DFT results

Formula, Space group, Functional, Remark, ΔHf [eV/atom]
Sr2CdSn3, Cm, DFT-r2SCAN, -, -0.54
Sc₂IrZn, "Fm3̄m, no. 225", DFT-HSE06, doubtful: it includes the strain energy of another functional's geometry, -0.82
Sr₂CuSn₃, "Cm, no. 8", DFT-PBEsol, -, -0.49
MoTlOCl₄, "C2, no. 5", optPBE-vdW, -, -1.41
ordered GaP₀.₂Sb₀.₈, "R3m, no. 160", rMS-RPBEl, doubtful: it includes the strain energy of another functional's geometry, -0.14
Ba2Cu2STe2, C2/m, DFT-r2SCAN, -, -1.31
ordered In₀.₇₅Al₀.₂₅Sb, "Amm2, no. 38", PBEsol+D3(BJ), doubtful: it includes the strain energy of another functional's geometry, 0.01
Mg₂TaCu, "I4/mmm, no. 139", DFT-PBEsol, -, 0.28
Pt₆InGe, "I4̄2m, no. 121", rev-vdW-DF2, doubtful: it includes the strain energy of another functional's geometry, -0.27
WTaNbRu₃, "P4mm, no. 99", DFT-PBEsol, -, -0.09
RaSrPd₂O₆, "P3m1, no. 156", DFT-PBEsol, -, -1.49
Mn₂W, "C2/m, no. 12", SevenNet-l3i5 (machine-learned potential), -, 0.02
Bi₄O₄TeSe, "Cmmm, no. 65", DFT (LDA), -, -1.13
KLaSe2, P63/mmc, BEEF-vdW, -, -1.86
CaAuZn₂Sn, "I4mm, no. 107", optB88-vdW, -, -0.45
CaLaZn₄, "Imm2, no. 44", DFT-r2SCAN, -, -0.36